Q: What does PBEsol give for Y6NiGe2 (P-62m)?
A: The elastic Debye temperature is 255.7 K.

Q: What does PBEsol give for Zr2Al (Cmcm)?
A: The elastic Debye temperature is 384.5 K.